Calculated properties

According to r2SCAN, Rb3InSi5O12(OH)2 [Cc] has a field gradient Vzz (In) of -3.67 ×10²¹ V/m², a field gradient's asymmetry (In) of 0.34, a quadrupole coupling size (In) of 68.5 MHz and a highest NQR line (In) of 11.3 MHz.
At the r2SCAN level, intermetallic Sc2RhPtGa4 [Amm2] shows a field gradient Vzz (Rh) of 4.05 ×10²¹ V/m² and a field gradient's asymmetry (Rh) of 0.27.